DFT results

Calculations on a Ga atom (bonded to 4 O; to 5 O without the defect; 2.58 Å from the defect) at an O vacancy (charge +2; the missing O was bonded to 2 In, 1 Ga and 1 Zn; nearest metals Zn at 2.0 Å, In at 2.4 Å, Ga at 2.6 Å, In at 2.8 Å and Zn at 3.2 Å) in melt-quenched amorphous InGaZnO4 (quench rate 3 K/ps) with r²SCAN (remark: not checked against measurements; a learned potential made the glass; without the cell's charged background, about 0.2 eV higher per unit of positive charge; with the core hole its sign may differ) yield a Ga 1s XPS binding energy shift (initial-state approximation) referenced to the mean of all Ga sites in the defect-free film of 0.53 eV and a Ga 1s binding energy shift without final-state effects, relative to the same atom in the absence of the defect of 0.37 eV.